First-principles data

| compound | space group | functional | result |
|---|---|---|---|
| trigonal RbCdBiBr6 | No. 149 | DFT (PBEsol) | softest optical mode frequency at q = 0 (negative if unstable) 20.97 cm^-1; relative permittivity ε_r (electronic contribution, averaged over directions) 3.614; directionally averaged long-wavelength refractive index 1.901; linear birefringence (e-ray index minus o-ray index) -0.213 |
| MgY2Ni4Si3 | P-4m2 | DFT (PBEsol) | electronic DOS in a window of about ±0.2 eV centered on the Fermi energy 0.656 states/eV per atom |